DFT results

crystal	space group	system	method	remark	result
GaBSb2	P-4m2, No. 115	-	GGA-PBEsol	-	B0 72 GPa
Cd2BiSbO6	R-3, No. 148	-	r²SCAN	-	electron effective mass m* 0.75 mₑ
NaHSe	P4mm, No. 99	-	r2SCAN+D3(BJ)	-	lowest photon energy hν with α ≥ 10 μm⁻¹ 4.331 eV; reflectance R at λ = 589 nm 8.808 %; n(589 nm) 1.844; extinction coefficient κ (λ = 589 nm) 0.000; n(193 nm) 2.302; extinction coefficient κ (λ = 193 nm) 0.982
Nb5MoCo4	P4/mmm, No. 123	(001) plane strained biaxially by -0.5%	r²SCAN	-	cell volume per atom 14.5 A^3/atom
Zr3PdNi3P4	Pm, No. 6	keeping the Zr3PdNi3As4 lattice	r²SCAN	-	average nearest-neighbor distance 2.467 Å; d_avg (P site to first-shell neighbours) 2.594 Å
Sc2Al3SiGe	P-1, No. 2	-	HSE03	-	computed VBM–CBM gap 0.00 eV
InB2As3	P63mc, No. 186	-	GGA-PBEsol	-	electronic DOS in a window of about ±0.4 eV centered on the Fermi energy 0.293 states/eV per atom
Fr2AsOF5	I4mm, No. 107	-	r2SCAN+D4	doubtful	hole effective mass (harmonic mean over directions) 2.669 mₑ
C7H5P	Pc, No. 7	at 0.5 GPa	r2SCAN+rVV10	-	computed VBM–CBM gap 2.99 eV
YSc4N5	R-3m, No. 166	+1% uniaxial deformation along [1-100]	r²SCAN	-	ΔE vs. the undeformed cell 1.215 meV atom⁻¹; σ_uniaxial (tensile > 0) 3.529 GPa
LaPtAuZn2	P4/nmm, No. 129	-	GGA-PBEsol	-	cell volume per atom 19.4 A^3/atom
Y4IrSe3	Cmmm, No. 65	-	r²SCAN	-	crystallographic density Dx 6.643 g cm⁻³; average nearest-neighbor distance 2.836 Å; cell parameter a 8.327 Å; b-axis lattice constant 11.68 Å; c 4.034 Å; average distance from the Se site to its 6 nearest neighbors 2.957 Å
γ-MgH2	Pbcn, No. 60	-0.8% uniaxial deformation along [010]	r²SCAN	-	electron effective mass m* 0.53 mₑ
ordered Sc2Ta0.5Nb0.5Co3	I4/mmm, No. 139	-	PBEsol+DMFT	-	maximum long-time d-shell magnetic moment in the paramagnetic phase 0.480 μB; instantaneous d-shell moment (maximum over sites) 1.752 μB; mass enhancement factor 1.650
Ba2ScBiO6	Fm-3m, No. 225	-	r²SCAN	-	computed VBM–CBM gap 2.30 eV
Sb4Te3	R-3m, No. 166	+3.6% shear deformation between [11-20] and [0001]	r²SCAN	-	average nearest-neighbor distance 3.002 Å; d_min(Sb–first shell) 2.920 Å; maximum distance from Sb to its first-shell neighbors 3.185 Å
UCo2Si2	Fmmm, No. 69	(001) plane strained biaxially by +3%	GGA-PBEsol	-	cell volume per atom 14.3 A^3/atom
RuFe3Cd4	P4/mmm, No. 123	-	GGA-PBEsol	without LO-TO splitting	ω_max(Γ) 221 cm⁻¹
Gd4PtHg2Ga	Pmmm, No. 47	-1.5% uniaxial deformation along [010]	r²SCAN	-	net magnetization 3.68 μB per atom
Sr2HgAsSb	Cmc21, No. 36	(001) plane strained biaxially by -0.5%	PET-OMAD-S (machine-learned potential)	-	ΔE vs. the undeformed cell 0.393 meV atom⁻¹; ⟨σ∥⟩ (tension positive) -0.422 GPa
ErZrBi	P4/nmm, No. 129	-	HSE	-	spin polarisation near the Fermi level -81.68 %; largest single-site spin moment (m_max) 2.213 μB
AgI3	R-3m	-	PET-OMAD-S+D3(BJ) (machine-learned potential)	-	cell volume per atom 35.0 A^3/atom
CrTe2	Pnnm, No. 58	(001) plane strained biaxially by -0.5%	r²SCAN	not the ground state	electronic DOS in a window of about ±0.2 eV centered on the Fermi energy 0.557 states/eV per atom; largest single-site spin moment (m_max) 3.121 μB; ΔE vs. the undeformed cell 0.539 meV atom⁻¹; ⟨σ∥⟩ (tension positive) -0.640 GPa
K2ZnCoH6	P-3m1, No. 164	-	LDA	doubtful: it includes the strain energy of another functional's geometry	E_form -0.31 eV per atom
VAu	P4/mmm	-3% uniaxial strain along [001]	r²SCAN	-	avg. Fermi velocity vF 3.432 10⁵ m/s
ScTiCoIn	P4mm, No. 99	-	LDA	-	E_form -0.39 eV per atom
LiTiPtGa	F-43m, No. 216	-	r²SCAN	-	computed VBM–CBM gap 1.31 eV
ordered PbS0.625Se0.375	C2/m, No. 12	C2/m site ordering, fraction of unlike pairs = 46%	PET-OMat-S (machine-learned potential)	-	E_form -0.55 eV per atom
CaCoNiSn2	I-4m2, No. 119	-	optPBE-vdW	-	electronic DOS in a window of about ±0.2 eV centered on the Fermi energy 0.672 states/eV per atom; spin polarisation near the Fermi level -7.00 %; largest single-site spin moment (m_max) 0.871 μB
KAgC2N2	R-3m, No. 166	[1-100] axis strained by -3%, remaining dimensions unchanged	GGA-PBEsol	-	hole effective mass (harmonic mean over directions) 2.502 mₑ; ΔE vs. the undeformed cell 0.985 meV atom⁻¹; σ_uniaxial (tensile > 0) -0.343 GPa
thortveitite-type Mg2As2O7	-	+1% uniaxial deformation along [010]	r²SCAN	-	computed minimum vertical band gap 4.141 eV
Sc3InGa2Al4Sb10	C2, No. 5	-	GGA-PBEsol	-	E_form -0.16 eV per atom